Compound, Case, Method, Remark, Result
"atomic S adsorbed on bare NiSi(010), in the setting Pnma, whose b is the shortest axis", coverage of 0.89 × 10¹⁴ cm⁻², r²SCAN+rVV10, "the thin slab distorts; the surface is metastable, as it has a lower form; a bond of the surface opens", shortest S-Ni bond length between adsorbate and surface 2.35 Å; shortest S-Si bond length between adsorbate and surface 2.21 Å
clean NiO(100) with adsorbed H2S, associative (non-dissociative) adsorption at 0.73 nm⁻², r²SCAN+rVV10, no Hubbard U, shortest S-Ni bond length between adsorbate and surface 2.39 Å; largest Δr(S–H) upon adsorption 0.005 Å
clean NiAl(110) with adsorbed COS, associative (non-dissociative) adsorption at 1.08 nm⁻², r²SCAN+rVV10, "at best metastable, as a reacted form is lower in r2SCAN+rVV10", shortest S-Ni bond length between adsorbate and surface 2.36 Å; shortest S-Al bond length between adsorbate and surface 2.35 Å; shortest C-Ni bond length between adsorbate and surface 1.89 Å; shortest O-Al bond length between adsorbate and surface 1.86 Å; largest Δr(S–C) upon adsorption 0.220 Å; largest Δr(C–O) upon adsorption 0.142 Å